Simulation summary

[hybrid DFT (HSE06)] Sn1 Te2 [P63/mmc] (remark: doubtful): near-Fermi-level density of states (DOS, window half-width ≈ 0.2 eV) = 0.297 states/eV per atom
[DFT (r2SCAN)] Pb1 U1 [I41/amd]: near-Fermi-level density of states (DOS, window half-width ≈ 0.2 eV) = 2.502 states/eV per atom, mean carrier speed at the Fermi energy = 1.563 10⁵ m/s, DOS spin polarization near EF = 74.17 %, largest on-site spin moment = 2.712 Bohr magnetons